Calculations on tetragonal ReMoO$_{6}$ [P4mm, no. 99] with DFT-PBEsol yield a compression modulus of 220 GPa. With MACE-MPA-0 (machine-learned potential), we obtain for hexagonal WMo$_{3}$Ru$_{4}$ [P-6m2, no. 187] a compression modulus of 276 GPa. With Stillinger-Weber (force field), we obtain for tetragonal Cd$_{2}$SeTe [P-4m2, no. 115] a compression modulus of 47 GPa. With DFT-PBEsol, we obtain for trigonal Te [P3121] (remark: doubtful) a compression modulus of 39 GPa. As measured, it has a bulk modulus of 23.3 GPa (298 K). Calculations on CuAu-ordered Ga$_{2}$AsSb [P-4m2, no. 115] with DFT-PBEsol yield a compression modulus of 59 GPa. With SevenNet-0 (machine-learned potential), we obtain for Ga6NP5 [C222] a compression modulus of 72 GPa. Calculations on monoclinic ScInSi$_{2}$O$_{7}$ [C2, no. 5] with SevenNet-0 (machine-learned potential) yield a compression modulus of 150 GPa. Calculations on InAlBi2 [R3m] with PET-MAD-S 1.6 (machine-learned potential) yield a compression modulus of 41 GPa.